gaseous WF5(OSiMe3)⁺, doublet, cation of: pentafluoro(trimethylsiloxo)tungsten / ωB97X-D3(BJ) / Hirshfeld spin population on the trimethylsiloxo ligand: 0.99
gaseous GaCl2(OSiMe3)⁺, doublet, cation of: dichloro(trimethylsiloxo)gallium / ωB97X-D3(BJ) / Hirshfeld spin population on the trimethylsiloxo ligand: 1